GFN1-xTB (tight binding) predicts that In6P5Sb in P3m1 has a mean atomic volume of 27.7 Å3/atom.
PBEsol gives Hf2Zr3Rh in R-3m (on the lattice of Hf2Ti3Rh) a phonon-limited in-plane resistivity ρab at room temperature of 67.50 μΩ-cm, a phonon-limited resistivity along the c axis at room temperature of 45.42 μΩ-cm, a λ of 0.739 and an average distance an electron travels between collisions at room temperature of 2.489 nm.